When Ni replacing B in cubic BAs (net spin 3 μB at charge 0 and 2 μB at charge -1) is calculated with HSE06 (remark: such barriers missed their lab check, and real ones can be far lower), the Marcus barrier for electron capture in charge state 0 is 1.80 eV and the Marcus barrier for hole capture in charge state -1 is 0.26 eV. When a surface Ti atom (bonded to 5 N, and to F of the adsorbate; 0.2 Å above the adsorbate-free surface's top heavy atom; one of 3 alike) beside reacted SF4 (split into FS (on Ti) and 3 × F (on Ti)) on bare TiN(100) surface (coverage 0.86 per nm²) is calculated with PBEsol ΔSCF on r²SCAN+rVV10 geometries (remark: its lab check passed, but had no case like this; its calibration, in a metal, may not carry over; other products may be lower), the Ti 2p3/2 core-level binding energy (CLBE, Fermi-level reference, aligned to one measured peak) is 455.62 eV. When Fe replacing Mo in Mo3Si (Pm-3n) is calculated with RPBE on r²SCAN geometries (remark: not checked against measurements), the heat of solution of iron (references: bulk Fe and bulk Mo) is 0.84 eV. We ran r2SCAN on Be on Mg's site next to a vacancy of Mg in MgO (Fm-3m) (in the lowest form on its migration path) (remark: a rival form or path lies close; not checked against measurements) and found that its trace of the relaxation volume tensor for q = -2, EF at the VBM is 1.7 Å³ and its relaxation volume for q = -2, EF at the CBM is -17.9 Å³. We ran PBEsol on the step along [-12-10] on the (10-10) surface of Co (P63/mmc) (unreconstructed, terrace ending in a close pair of planes, one layer high, from the vicinal (30-31) surface with terraces 11.9 Å wide, lowest-energy edge termination in PBEsol, whose least coordinated atom is Co with 8 neighbours, mean over the Co atoms with 8 neighbours within 2.92 Å) and found that its displacement Δz from the ideal bulk site along the outward normal of the vicinal surface is -0.08 Å, its average change from bulk in the lengths of bonds to neighboring atoms is -1.2 %, its centroid of the occupied d-projected DOS with respect to EF is -2.04 eV and its site-resolved magnetic moment is 1.76 μ_B. When a N interstitial defect in ordered Ga0.875Al0.125As (F-43m) (an ordered alloy) is calculated with HSE06 (remark: a lower state may be missing; this method missed its lab check on levels), the ZPL of the conduction-band-to-defect transition (initial charge state 0) is 0.41 eV, the lattice relaxation energy for electron capture by the 0 charge state is 0.44 eV, the average phonon energy ⟨ħω⟩ for electron trapping at a defect of charge 0 is 34 meV, the lower limit on the Huang–Rhys factor for electron capture by a center of charge 0 is 13.0 and the classical barrier height Eb for radiationless electron capture at defect charge 0 is 0.00 eV. When the prereaction complex for the ligand exchange GaH2(C2H5)(g) + BH3(g) → GaH3(g) + BH2CH2CH3(g) (singlet) is calculated with ωB97X-D3(BJ), the ΔS with respect to the free reactants at 298 K and 1 bar is -152.5 J/(mol K), the d(Ga–B) of the additional bond between the reactants is 2.20 Å, the bond order (Mayer) of the additional Ga···B bonding interaction between the reactants is 0.34, the d(H–B) of the additional bond between the reactants is 1.29 Å, the bond order (Mayer) of the additional H···B bonding interaction between the reactants is 0.53 and the sum of Hirshfeld charges on the atoms of the first reactant is 0.23 e. When a Ga atom (neighbours O at 1.82, 1.83, 1.85 and 1.93 Å; nearest metal In at 3.03 Å; 2.91 Å from the defect) at interstitial H (charge +1; as a hydroxyl; nearest metals Ga at 2.4 Å, Ga at 2.5 Å, Ga at 2.9 Å, Ga at 2.9 Å and In at 3.4 Å) in amorphous In-Ga-Zn oxide (In:Ga:Zn = 2:3:1) is calculated with LAK ΔSCF on r²SCAN geometries (remark: not checked against measurements; a learned potential made the glass; without the cell's charged background, about 0.2 eV higher per unit of positive charge), the Ga 2p binding energy relative to the average for gallium in the defect-free film is 0.13 eV. We ran r²SCAN ΔSCF on r²SCAN+rVV10 geometries on an F atom (bonded to Pt of the surface; one of 2 alike) of reacted XeF2 (split into Xe (on Pt) and 2 × F (on Pt)) on bare Pt(111) (coverage 0.94 per nm²) (remark: its lab check passed, but had no case like this; other products may be lower) and found that its F 1s core-level binding energy (CLBE, Fermi-level reference, aligned to one measured peak) is 681.40 eV. When the α-PbO2 form of TiO2 co-doped on the Ti sublattice with 2 Al and 1 Mo per 16 formula units (lowest arrangement found, stress-free) is calculated with HSE06 on r²SCAN+rVV10 geometries (remark: the same calculation in r2SCAN+rVV10 missed its lab check; these methods wrongly put other TiO2 phases below rutile; the α-PbO2-type cell's phonons weren't tested), the energy relative to rutile is 2.6 meV per formula unit. When free-standing GaSe monolayer with an Pt adatom is calculated with dielectric-dependent range-separated hybrid r²SCAN (remark: the same atoms are lower as another defect; such values missed their lab check), the donor level (+/0) above Ev is 0.52 eV, the donor level (+/0) below Ec is 3.22 eV, the vacuum-referenced (+1/0) charge transition level is -6.28 eV, the acceptor level (0/-) above Ev is 2.94 eV, the acceptor level (0/-) below Ec is 0.80 eV and the vacuum-referenced (0/-1) charge transition level is -3.85 eV. When the reaction SiF3CH3* → CH3* + SiF3* on Si-terminated HfSi(210) (axes b < c < a) is calculated with harmonic transition-state theory on RPBE//rev-vdW-DF2, the log10(k1/s⁻¹), forward step, T = 200 °C is -3.3, the log10(k1/s⁻¹), forward step, T = 300 °C is -0.7, the log10(k1/s⁻¹), forward step, T = 400 °C is 1.1, the log10 of the site-normalized backward rate constant in s⁻¹ at unit coverages, 300 °C is 6.0 and the log10 of the reaction probability per gas-surface collision at 300 °C is -17.2. We ran optB88-vdW//rev-vdW-DF2 on (CH3)3CNH2* → CH3C(CH2)(CH3)NH2* + H* on Ru(0001) with 1.3 2,4-dimethylpentadienyl ligands per nm² preadsorbed (1.59 nm² cell, dmpd: 2,4-dimethylpentadienyl) (remark: the same calculation in rev-vdW-DF2 missed its lab check on clean surfaces' barriers; the clean surface's cell may differ in width) and found that its coverage-induced shift of the transition-state energy from its clean-surface value, both relative to the gas phase is 0.26 eV. When S replacing N paired with Ge replacing Al in wurtzite AlN (P6_3mc) (charge +1, spin 1/2, about Cs symmetry, nucleus: Al with 4 N at 1.87 to 1.90 Å, 3.21 Å from the atom with the most spin, mean of 2 alike) is calculated with DD-PBE0 on HSE06 geometries (remark: this charge is never the stable one), the ²⁷Al quadrupolar coupling constant is -1.80 MHz and the spin density integrated over the atom's Voronoi cell is 0.009 electrons. We ran r²SCAN on HSE06 geometries on Mn replacing Si in zinc-blende SiC (3C polytype, charge +1, spin 1, about Td symmetry, nucleus: C with 3 Si at 1.91 Å and 1 Mn at 1.92 Å, 1.92 Å from the atom with the most spin, mean of 4 alike) (remark: may be spin-contaminated) and found that its spin density integrated over the atom's Voronoi cell is -0.088 electrons. When one Ar atom in amorphous Y2O3 (at one cell's bottleneck, in a ring of 5 Y and 5 O atoms, centred 1.91 Å from the nearest atom of the undisturbed glass, closest contact Ar to O 2.38 Å) is calculated with transition-state theory on r²SCAN+rVV10 (remark: not checked against measurements; a learned potential made the glass; bonds of the glass change; uncertain by an order of magnitude or more; a real film may be far more permeable), the log₁₀ gas permeability in mol·m/(m²·s·Pa), that cell, dilute limit, 25 °C is -65.8, the log₁₀ gas permeability in mol·m/(m²·s·Pa), that cell, dilute limit, 200 °C is -46.8 and the log₁₀ gas permeability in mol·m/(m²·s·Pa), that cell, dilute limit, 400 °C is -37.2. When a Zn atom (with a share of the trapped electrons; neighbours O at 2.03, 2.16 and 2.42 Å; nearest metal Zn at 2.44 Å; 2.08 Å from the defect) at an O vacancy holding one H (charge -1; as H on metal; the missing O was bonded to 1 Ga and 3 Zn; nearest metals Ga at 1.8 Å, Zn at 2.1 Å, Zn at 2.2 Å, Zn at 2.8 Å and Zn at 3.2 Å) in a-GaZnO (Ga:Zn = 1:2) is calculated with LAK ΔSCF on r²SCAN geometries (remark: not checked against measurements; a learned potential made the glass; metals trap two of the electrons, and in HSE06 such forms are almost never as stable as charge +1; without the cell's charged background, about 0.2 eV higher per unit of positive charge), the Zn 2p binding energy relative to the average for zinc in the defect-free film is 0.51 eV. When a Cl atom (in AlCl2; bonded to Al) of the adsorbed product of the step AlCl3 → AlCl2* + Cl* on bare Al(111) (coverage 0.91 per nm²) is calculated with PBEsol ΔSCF on r²SCAN+rVV10 geometries (remark: its lab check passed, but had no case like this; the product may have lower forms), the Cl 2p3/2 core-level binding energy (CLBE, Fermi-level reference, aligned to one measured peak) is 198.87 eV. When the reaction Mo(CH2CHCHCH2)3* → Mo(CH2CHCHCH2)2(CH2CHCCH2)* + H* on Mo(110) precovered with 9.1 CO per nm² (1.75 nm² cell) is calculated with r²SCAN+rVV10//rev-vdW-DF2 (remark: the same calculation in rev-vdW-DF2 missed its lab check on clean surfaces' barriers; any barrier to entering the layer is left out), the apparent activation energy relative to the gas-phase reactant is -0.30 eV. When the etch step (*Si)3Si(OH) + H2O2(g) → (*Si)2Si(OH)2 + *Si(OH) (H2O2 breaking the Si-Si back bond) on H/Si(111) at a coverage of one H on every top-layer Si atom (1.15 nm² cell) is calculated with r²SCAN+rVV10, the shorter of the two new Si-O bond lengths in the product is 1.67 Å and the r(Si-O), longer new bond, product is 1.69 Å. We ran r²SCAN+rVV10 on Sr/Ta co-substituted Hf0.5Zr0.5O2 (monoclinic, P21/c) with cation fractions of 6.25% and 12.5%, respectively (stress-free, one quasi-random Hf13Zr13Ta4Sr2O64 cell) (remark: not checked against measurements) and found that its calculated band gap (counting any defect levels) is 3.98 eV. We ran optB88-vdW//rev-vdW-DF2 on the reaction Rh(cod)(Cp)* → Rh(Cp)* + cod* on Rh(111) precovered with 1.3 (Cp) per nm² (1.57 nm² cell, cod: 1,5-cyclooctadiene) (remark: the same calculation in rev-vdW-DF2 missed its lab check on clean surfaces' barriers; DFT didn't follow the whole path) and found that its Ea from the adsorbed reactant is 1.51 eV and its apparent activation energy relative to the gas-phase reactant is 0.30 eV. We ran HISS on an O vacancy with added N near the interface of amorphous Al2O3 on amorphous InGaZnO4 (5.1 Å into the amorphous Al2O3 from interface 2) (remark: one site in one model; the defect moves or rebonds away from this site; a nearby site is lower; a lower state of another sort isn't counted; includes a wider rearrangement of the stack; an unsure charge correction; the same calculation in HSE06 missed its lab check) and found that its (+5/+4) charge transition level above the a-InGaZnO4 VBM is 1.73 eV and its (+4/0) charge transition level above the a-InGaZnO4 VBM is 2.80 eV. We ran r2SCAN on an O atom (bonded to 2 In and 1 Zn; 2.81 Å from the defect) at an O vacancy with one H 3.5 Å away (charge -1; as H on metal; the missing O was bonded to 1 Ga and 3 Zn; the metals nearest to the vacant site are Zn at 1.5 Å, Ga at 1.7 Å, Zn at 2.0 Å, In at 3.3 Å and Ga at 3.5 Å) in a-InGaZnO (In:Ga:Zn = 3:2:1) (remark: not checked against measurements; a learned potential made the glass; metals trap two of the electrons, and in HSE06 such forms are almost never as stable as charge +1; without the cell's charged background, about 0.2 eV higher per unit of positive charge; with the core hole its sign may differ) and found that its initial-state O 1s core-level binding energy shift relative to the O average in the defect-free film is -0.54 eV and its initial-state O 1s core-level binding energy shift relative to the same atom in the defect-free structure is 0.27 eV.